Simulation summary

According to r²SCAN, gallium(III) antimonide (space group F-43m, No. 216) (one-dimensional strain normal to (110), laterally clamped) has an interatomic distance of the most elongated Ga-Sb neighbor pair at 0% strain in tension of 2.657 Å, an interatomic distance of the most elongated Ga-Sb neighbor pair at 1.2% strain in tension of 2.672 Å, an interatomic distance of the most elongated Ga-Sb neighbor pair at 3% strain in tension of 2.697 Å, an interatomic distance of the most elongated Ga-Sb neighbor pair at 6% strain in tension of 2.740 Å, an interatomic distance of the most elongated Ga-Sb neighbor pair at 9% strain in tension of 2.788 Å and an interatomic distance of the most elongated Ga-Sb neighbor pair at 12% strain in tension of 2.837 Å.